First-principles data

crystal	space group	case	method	remark	result	expt.
platinum (Pt)	Fm3̄m	(301) slab, vicinal to (100), no surface reconstruction	r²SCAN+rVV10 on rescaled PBEsol geometries	not checked against measurements	work function 5.5 eV	Pt (fcc, Fm-3m): work function 5.6 eV
iron monoaluminide (FeAl)	Pm3̄m	(100) slab, 17.0 Å slab exposing Fe on one surface and Al on the other, cut between planes 1.42 Å apart, 5.68 × 5.68 Å reconstructed surface mesh	r²SCAN	a lower, probably false magnetic state was set aside	work function (on the side cut with Fe outermost) 4.9 eV; work function (on the side cut with Al outermost) 3.1 eV	-
titanium nitride (TiN)	Fm3̄m	(375) slab, unreconstructed, vicinal to Ti-terminated (111), lowest-energy step-edge termination (PBEsol, midway chemical potentials), least-coordinated atom Ti with 3 neighbours, 1 excess N atom per period relative to bulk and terraces	RPBE on rescaled PBEsol geometries	not checked against measurements	work function 3.7 eV	TiN (Fm-3m): work function 4.6 eV